Relaxed structures from a DFT study of an ordered monolayer of the thiol C12H10S (R-SH → RS* + ½ H2, R = biphenyl-4-yl) on bare RuAl(110)

They can include metastable forms, forms that only their symmetry keeps from distorting, and reference structures, such as a clean host or a free molecule. Many lattices were held, and may come from another functional. Learned potentials proposed many of the starting structures, and made any amorphous part.

A slab (16 Al, 24 C, 18 H, 16 Ru and 2 S atoms), relaxed in rev-vdW-DF2 with the first 16 atoms held:
76
Lattice="-8.9303 4.2098 0 -2.9768 -4.2098 0 0 0 36" pbc="T T F"
Ru -5.954 -2.105 1
Ru -2.977 -2.105 1
Al -10.419 0 1
Al -7.442 0 1
Al -4.465 0 1
Al -1.488 0 1
Ru -8.93 2.105 1
Ru -5.954 2.105 1
Al -4.465 -2.105 3.105
Al -1.488 -2.105 3.105
Ru -8.93 0 3.105
Ru -5.954 0 3.105
Ru -2.977 0 3.105
Ru 0 0 3.105
Al -7.442 2.105 3.105
Al -4.465 2.105 3.105
Ru -5.954 -2.094 5.218
Ru -2.98 -2.1 5.21
Al -7.441 0.01 5.168
Al -1.496 0.006 5.159
Ru -8.93 2.113 5.208
Ru -5.951 2.114 5.213
Al -10.416 0.005 5.255
Al -4.461 0.007 5.266
Al -7.432 -2.071 7.295
Al -4.467 -2.131 7.299
Al -1.486 -2.096 7.278
Al -7.446 2.076 7.299
Ru -8.899 -0.026 7.417
Ru -5.967 0.003 7.429
Ru -2.939 -0.037 7.435
Ru -0.034 -0.021 7.4
S -10.436 0.102 9.159
S -4.429 0.217 9.188
H -9.799 2.947 10.183
H -3.063 -2.249 10.341
C -4.79 -0.952 10.5
C -7.669 3.13 10.484
C -8.954 2.701 10.836
C -3.967 -2.007 10.906
H -6.595 0.16 10.883
H -8.554 -1.091 11.019
C -5.947 -0.646 11.23
C -6.586 2.828 11.32
C -4.314 -2.749 12.041
C -9.154 2.014 12.029
H -10.171 1.701 12.273
H -3.671 -3.578 12.351
C -6.249 -1.355 12.382
C -6.804 2.16 12.521
C -5.446 -2.427 12.81
C -8.096 1.763 12.927
H -7.135 -1.08 12.959
H -5.94 1.921 13.145
H -2.301 -0.898 13.279
H -10.394 0.555 13.857
C -2.833 1.05 14.041
C -2.685 -0.343 14.138
C -8.341 1.154 14.257
C -9.594 0.607 14.599
H -6.352 1.561 15.045
C -6.345 -2.467 15.143
H -6.44 -1.379 15.102
H -2.985 -2.111 15.336
C -3.077 -1.024 15.29
C -7.342 1.151 15.252
C -9.85 0.118 15.879
H -10.836 -0.293 16.111
C -3.744 1.064 16.301
C -3.606 -0.325 16.377
C -7.595 0.655 16.53
C -8.853 0.144 16.857
H -4.144 1.628 17.148
H -3.916 -0.865 17.276
H -6.797 0.676 17.278
H -9.055 -0.234 17.862

A slab (16 Al, 24 C, 18 H, 16 Ru and 2 S atoms), relaxed in rev-vdW-DF2 with the first 16 atoms held:
76
Lattice="2.9768 8.4196 0 -5.9535 0 0 0 0 36" pbc="T T F"
Al -4.465 0 1
Al -1.488 0 1
Ru -2.977 2.105 1
Ru 0 2.105 1
Al -1.488 4.21 1
Al 1.488 4.21 1
Ru -2.977 6.315 1
Ru 0 6.315 1
Ru -2.977 0 3.105
Ru 0 0 3.105
Al -4.465 2.105 3.105
Al -1.488 2.105 3.105
Ru -2.977 4.21 3.105
Ru 0 4.21 3.105
Al -1.488 6.315 3.105
Al 1.488 6.315 3.105
Ru -2.967 2.102 5.207
Ru -0.006 2.099 5.203
Al -1.493 4.201 5.178
Ru -2.978 6.311 5.219
Ru 0.002 6.304 5.217
Al -1.484 8.41 5.25
Al 1.485 8.416 5.169
Al -4.461 4.209 5.252
Al -4.46 2.111 7.206
Al -1.481 6.278 7.289
Al 1.487 6.367 7.309
Ru -2.956 0.037 7.431
Ru -0.021 0.042 7.408
Al -1.492 2.133 7.356
Ru -2.966 4.24 7.441
Ru -0.006 4.212 7.414
S 1.476 4.217 9.181
S -1.51 8.21 9.172
H -0.608 1.523 10.297
C -4.477 0.999 10.487
C 1.228 5.433 10.465
H -2.692 6.156 10.547
H -0.862 4.922 10.605
H -2.392 0.647 10.903
C 0.301 1.64 10.894
C -3.676 6.172 11.021
C -0.04 5.486 11.057
C -3.294 1.181 11.211
C 0.316 2.453 12.025
C -0.236 6.224 12.216
C 2.059 6.935 12.167
C -3.292 2 12.335
H -0.593 2.988 12.304
H -3.06 7.523 12.556
H -1.233 6.219 12.657
C -4.461 2.651 12.769
C 0.809 6.958 12.818
H -2.38 2.086 12.928
H -2.421 4.211 13.7
C -4.448 3.5 13.977
C 0.59 7.715 14.072
H -0.409 0.202 14.158
C -3.303 4.228 14.347
H -1.455 7.04 14.359
C -1.382 0.1 14.644
H -0.524 3.02 14.552
C -0.644 7.656 14.75
C 0.373 3.59 14.805
C -3.29 5.005 15.505
C -1.601 0.799 15.832
H -2.393 5.57 15.768
C -0.867 8.359 15.931
C 0.388 4.36 15.968
H -0.799 1.414 16.248
C 1.534 5.072 16.325
H -1.84 8.284 16.424
C -2.834 0.728 16.484
H -0.502 4.397 16.602
H 1.543 5.688 17.227
H -3.006 1.287 17.406

A slab (16 Al, 24 C, 18 H, 16 Ru and 2 S atoms), relaxed in rev-vdW-DF2 with the first 16 atoms held:
76
Lattice="-5.9535 4.2098 0 -5.9535 -4.2098 0 0 0 36" pbc="T T F"
Ru -5.954 -2.105 1
Ru -2.977 -2.105 1
Al -10.419 0 1
Al -7.442 0 1
Al -4.465 0 1
Al -1.488 0 1
Ru -5.954 2.105 1
Ru -2.977 2.105 1
Al -7.442 -2.105 3.105
Al -4.465 -2.105 3.105
Ru -8.93 0 3.105
Ru -5.954 0 3.105
Ru -2.977 0 3.105
Ru 0 0 3.105
Al -7.442 2.105 3.105
Al -4.465 2.105 3.105
Ru -5.961 -2.075 5.217
Al -10.425 0.007 5.2
Al -7.449 0.006 5.25
Al -4.464 -0.004 5.245
Al -1.479 -0.003 5.191
Ru -8.927 2.103 5.2
Ru -5.948 2.084 5.214
Ru -2.979 2.102 5.187
Al -7.467 -2.167 7.254
Al -4.452 -2.162 7.263
Ru -0.016 -0.006 7.305
Al -7.442 2.128 7.281
Al -4.459 2.165 7.271
Ru -8.897 -0.029 7.406
Ru -3.015 -0.027 7.385
Ru -5.949 -0.031 7.674
S -7.617 -0.279 9.323
S -4.242 0.384 9.283
H -5.764 -2.649 9.495
H -8.341 2.466 10.063
C -6.479 -2.664 10.327
C -7.501 -1.711 10.403
C -4.108 -0.636 10.743
C -3.082 -1.57 10.89
H -11.369 -0.035 11.28
C -6.273 -3.572 11.36
C -8.364 -1.74 11.51
H -9.187 -1.021 11.571
H -5.78 0.344 11.709
C -4.969 -0.381 11.822
C -8.867 1.976 12.103
H -8.023 1.29 12.2
C -8.151 -2.648 12.542
C -1.117 0.654 12.516
H -5.535 2.588 12.577
C -4.805 -1.066 13.02
C -3.757 -1.993 13.203
H -2.885 1.571 13.389
C -5.897 2.895 13.561
C -0.783 -0.19 13.683
H -8.226 -0.033 13.725
H -5.524 -0.885 13.824
C -9.472 1.562 14.511
C -8.656 0.42 14.621
H -4.87 1.285 14.554
C -5.524 2.152 14.679
C -1.248 0.138 14.969
H -1.893 1.009 15.107
C -4.066 -2.126 15.7
H -4.686 -1.227 15.666
H -7.741 -1.043 15.91
C -8.388 -0.162 15.858
C -5.987 2.501 15.949
C -0.881 -0.61 16.086
H -5.692 1.918 16.825
C -9.761 1.495 16.935
C -8.938 0.371 17.024
H -1.256 -0.326 17.072
H -4.247 -2.284 17.839
H -8.73 -0.088 17.994

A slab (20 Al, 24 C, 18 H, 20 Ru and 2 S atoms), relaxed in rev-vdW-DF2 with the first 20 atoms held:
84
Lattice="-8.9303 8.4196 0 -2.9768 -4.2098 0 0 0 36" pbc="T T F"
Ru -2.977 -2.105 1
Al -4.465 0 1
Al -1.488 0 1
Ru -8.93 2.105 1
Ru -5.954 2.105 1
Ru -2.977 2.105 1
Al -10.419 4.21 1
Al -7.442 4.21 1
Al -4.465 4.21 1
Ru -8.93 6.315 1
Al -4.465 -2.105 3.105
Al -1.488 -2.105 3.105
Ru -5.954 0 3.105
Ru -2.977 0 3.105
Ru 0 0 3.105
Al -7.442 2.105 3.105
Al -4.465 2.105 3.105
Ru -8.93 4.21 3.105
Ru -5.954 4.21 3.105
Al -7.442 6.315 3.105
Ru -2.974 -2.089 5.208
Al -7.432 0 5.184
Al -4.476 0.013 5.193
Ru -8.936 2.099 5.207
Ru -5.955 2.124 5.202
Ru -2.974 2.101 5.2
Al -10.414 4.214 5.178
Ru -8.93 6.323 5.226
Al -1.477 0.008 5.265
Al -7.46 4.213 5.263
Al -4.451 -2.052 7.271
Ru -5.968 -0.012 7.303
Al -7.46 2.047 7.266
Al -4.465 2.086 7.302
Al -10.413 6.283 7.308
Al -7.453 6.307 7.308
Ru -2.966 -0.005 7.422
Ru -11.872 4.197 7.442
Ru -5.957 4.174 7.405
Ru -8.967 4.164 7.458
S -1.491 0.138 9.195
S -7.404 4.084 9.216
H -5.189 2.241 9.876
C -7.302 2.582 10.205
C -6.103 1.867 10.347
H -3.608 -1.422 10.414
C -1.471 -1.146 10.434
H -8.271 7.394 10.674
H -9.37 2.709 10.787
C -2.669 -1.69 10.908
C -8.436 2.155 10.901
C -9.19 6.935 11.048
C -6.06 0.717 11.133
H -5.107 0.197 11.246
H -2.664 2.262 11.505
C -8.382 1.014 11.695
C -7.197 0.267 11.829
C -2.644 -2.581 11.976
C -9.177 6.057 12.125
H -6.314 4.882 12.194
H -3.58 -3.032 12.309
C -3.3 2.208 12.393
C -10.368 5.48 12.607
H -8.23 5.845 12.627
C -4.175 3.271 12.683
H -2.618 0.228 12.918
C -3.279 1.058 13.181
H -8.362 3.764 13.295
C -10.36 4.496 13.71
C -5.028 3.137 13.795
C -9.245 3.668 13.93
H -5.703 3.955 14.061
C -4.138 0.936 14.276
H -3.431 -3.46 14.404
C -11.49 4.313 14.53
C -5.011 1.984 14.58
H -4.132 0.027 14.882
C -9.267 2.679 14.913
H -8.392 2.039 15.049
H -5.683 1.905 15.439
C -8.539 7.528 15.506
C -7.431 6.698 15.697
H -9.434 7.392 16.117
H -7.457 5.911 16.453

A slab (20 Al, 24 C, 18 H, 20 Ru and 2 S atoms), relaxed in rev-vdW-DF2 with the first 20 atoms held:
84
Lattice="-8.9303 8.4196 0 -2.9768 -4.2098 0 0 0 36" pbc="T T F"
Ru -2.977 -2.105 1
Al -4.465 0 1
Al -1.488 0 1
Ru -8.93 2.105 1
Ru -5.954 2.105 1
Ru -2.977 2.105 1
Al -10.419 4.21 1
Al -7.442 4.21 1
Al -4.465 4.21 1
Ru -8.93 6.315 1
Al -4.465 -2.105 3.105
Al -1.488 -2.105 3.105
Ru -5.954 0 3.105
Ru -2.977 0 3.105
Ru 0 0 3.105
Al -7.442 2.105 3.105
Al -4.465 2.105 3.105
Ru -8.93 4.21 3.105
Ru -5.954 4.21 3.105
Al -7.442 6.315 3.105
Ru -2.971 -2.086 5.211
Al -7.434 -0.004 5.185
Al -4.468 0.017 5.202
Ru -8.942 2.092 5.199
Ru -5.954 2.118 5.194
Ru -2.966 2.107 5.203
Al -10.417 4.212 5.172
Ru -8.932 6.32 5.227
Al -1.474 0.012 5.272
Al -7.465 4.207 5.261
Al -7.484 2.034 7.231
Al -4.433 -2.027 7.278
Ru -5.974 -0.001 7.312
Al -4.452 2.09 7.286
Al -10.412 6.292 7.312
Al -7.454 6.286 7.304
Ru -2.939 0.019 7.438
Ru -5.976 4.144 7.413
Ru -8.981 4.158 7.447
Ru -11.863 4.198 7.453
S -1.454 0.198 9.226
S -7.418 3.948 9.213
H -5.533 1.625 9.584
C -6.451 1.453 10.159
C -7.474 2.414 10.167
H -8.404 6.684 10.151
C -1.514 -1.104 10.447
C -9.32 6.535 10.732
H -5.763 -0.45 10.843
C -6.56 0.292 10.925
H -3.556 -0.649 10.982
C -8.566 2.221 11.023
H -9.365 2.966 11.06
C -2.688 -1.279 11.194
C -9.38 5.573 11.735
C -4.669 4.294 11.794
C -5.652 5.304 11.837
H -8.501 4.953 11.916
C -2.732 -2.236 12.201
H -2.693 2.487 12.375
H -6.478 5.234 12.547
C -10.546 5.374 12.495
C -4.751 3.103 12.67
H -3.64 -2.337 12.799
C -3.64 2.261 12.869
H -6.846 3.357 13.177
C -5.942 2.771 13.343
H -0.807 -0.189 13.455
C -10.588 4.401 13.607
C -3.716 1.149 13.705
H -2.838 0.514 13.843
H -8.474 4.528 14.046
C -8.826 8.036 14.025
C -6.019 1.66 14.18
C -9.422 4.061 14.316
C -4.906 0.841 14.369
H -6.968 1.415 14.664
H -4.968 -0.037 15.017
C -8.878 7.19 15.13
C -9.469 3.197 15.41
H -9.833 6.755 15.434
C -7.711 6.87 15.83
H -8.55 2.964 15.953
H -7.753 6.202 16.693

A slab (20 Al, 24 C, 18 H, 20 Ru and 2 S atoms), relaxed in rev-vdW-DF2 with the first 20 atoms held:
84
Lattice="-8.9303 8.4196 0 -2.9768 -4.2098 0 0 0 36" pbc="T T F"
Ru -2.977 -2.105 1
Al -4.465 0 1
Al -1.488 0 1
Ru -8.93 2.105 1
Ru -5.954 2.105 1
Ru -2.977 2.105 1
Al -10.419 4.21 1
Al -7.442 4.21 1
Al -4.465 4.21 1
Ru -8.93 6.315 1
Al -4.465 -2.105 3.105
Al -1.488 -2.105 3.105
Ru -5.954 0 3.105
Ru -2.977 0 3.105
Ru 0 0 3.105
Al -7.442 2.105 3.105
Al -4.465 2.105 3.105
Ru -8.93 4.21 3.105
Ru -5.954 4.21 3.105
Al -7.442 6.315 3.105
Ru -2.976 -2.089 5.21
Al -7.432 0 5.181
Al -4.474 0.013 5.192
Ru -8.932 2.102 5.204
Ru -5.953 2.123 5.201
Ru -2.974 2.101 5.202
Al -10.421 4.213 5.176
Ru -8.933 6.319 5.223
Al -1.478 0.007 5.27
Al -7.453 4.213 5.261
Al -4.452 -2.053 7.279
Ru -5.967 -0.009 7.299
Al -7.455 2.049 7.269
Al -4.463 2.087 7.311
Al -10.419 6.279 7.307
Al -7.448 6.312 7.295
Ru -2.967 -0.001 7.432
Ru -8.964 4.166 7.442
Ru -5.95 4.175 7.414
Ru -11.881 4.193 7.452
S -1.493 0.119 9.223
S -7.411 4.108 9.207
H -5.274 2.212 9.907
C -7.366 2.644 10.247
H -8.374 6.758 10.238
C -1.543 -1.226 10.398
C -6.194 1.892 10.405
H -3.665 -1.033 10.739
C -9.304 6.521 10.76
H -9.417 2.894 10.874
C -2.745 -1.54 11.047
C -8.507 2.299 10.982
C -6.189 0.773 11.232
H -5.26 0.215 11.351
H -2.891 2.336 11.636
C -8.48 1.197 11.831
C -9.34 5.547 11.752
C -7.329 0.397 11.963
H -8.419 5.012 11.981
C -2.764 -2.494 12.059
H -6.405 5.147 12.389
C -10.526 5.231 12.441
C -3.509 2.318 12.539
H -3.71 -2.688 12.569
C -4.34 3.415 12.835
H -2.891 0.322 13.064
C -3.516 1.176 13.338
C -10.535 4.231 13.532
H -0.785 -0.217 13.586
H -8.376 4.164 13.776
C -5.174 3.324 13.965
C -8.764 7.913 14.035
C -9.337 3.775 14.119
H -5.808 4.173 14.238
C -4.359 1.094 14.448
C -5.186 2.176 14.757
H -4.38 0.19 15.061
C -8.775 6.997 15.084
C -9.345 2.848 15.159
H -9.728 6.601 15.444
H -5.843 2.126 15.629
H -8.396 2.516 15.589
C -7.576 6.563 15.654
H -7.587 5.84 16.473

A slab (20 Al, 24 C, 18 H, 20 Ru and 2 S atoms), relaxed in rev-vdW-DF2 with the first 20 atoms held:
84
Lattice="2.9768 8.4196 0 -5.9535 4.2098 0 0 0 36" pbc="T T F"
Ru -2.977 2.105 1
Ru 0 2.105 1
Al -4.465 4.21 1
Al -1.488 4.21 1
Al 1.488 4.21 1
Ru -2.977 6.315 1
Ru 0 6.315 1
Al -1.488 8.42 1
Al 1.488 8.42 1
Ru -2.977 10.524 1
Ru 0 0 3.105
Al -1.488 2.105 3.105
Ru -2.977 4.21 3.105
Ru 0 4.21 3.105
Al -4.465 6.315 3.105
Al -1.488 6.315 3.105
Al 1.488 6.315 3.105
Ru -2.977 8.42 3.105
Ru 0 8.42 3.105
Al -1.488 10.524 3.105
Ru -2.967 2.11 5.179
Ru 0.002 2.121 5.213
Al -4.467 4.234 5.232
Ru -2.981 6.319 5.24
Ru -0.006 6.293 5.19
Al -1.479 8.401 5.248
Al 1.483 8.414 5.206
Ru -2.987 10.518 5.176
Al -1.512 4.213 5.262
Al -4.445 8.419 5.25
Al -1.473 10.475 7.085
Al -1.492 2.067 7.24
Al 1.48 6.309 7.275
Al -4.478 6.369 7.307
Al -1.505 6.379 7.264
Ru -5.929 4.212 7.359
Ru -0.091 4.238 7.403
Ru 0.044 8.379 7.408
Ru -2.956 8.466 7.507
Ru -3.014 4.161 7.655
C -1.77 9.753 9.144
S -1.761 11.701 9.126
S -1.364 4.379 9.333
C -0.45 9.205 9.453
H 0.373 9.917 9.536
C -2.936 9.091 9.68
H 0.757 2.517 9.792
H -3.867 9.649 9.827
C -0.33 8.043 10.243
C -2.734 7.932 10.482
C -0.002 2.313 10.55
C -1.172 3.079 10.554
H 0.676 7.767 10.568
C -1.469 7.427 10.826
H -3.624 7.497 10.939
H 0.71 5.871 11.439
C 0.201 1.321 11.501
H -4.815 4.97 11.487
C -2.115 2.871 11.573
H -3.014 3.49 11.621
C -1.316 6.461 11.94
H -2.466 11.343 11.927
C -0.11 5.767 12.154
C -0.773 1.035 12.472
C -1.922 1.853 12.504
H -3.291 6.811 12.783
C -2.347 6.272 12.885
C -2.833 11.388 12.957
C 0.058 4.927 13.252
H 0.279 10.091 13.253
H 1.007 4.401 13.385
C 2.401 8.312 13.389
H -2.076 9.427 13.44
C -2.618 10.304 13.807
C -2.181 5.427 13.982
C -0.974 4.751 14.175
H -3.004 5.301 14.691
C 1.888 8.309 14.698
H -0.841 4.09 15.034
H 1.334 9.179 15.062
C -3.122 10.325 15.109
C 2.101 7.223 15.547
H -2.96 9.474 15.775
H 1.698 7.245 16.562
